{"formula": "BaNiO₂ (barium nickel oxide)", "sg": "Cmcm", "case": "+2.4% biaxial strain in (100), no Poisson relaxation", "xc": "AK13", "calculated electronic band gap [eV]": 1.09}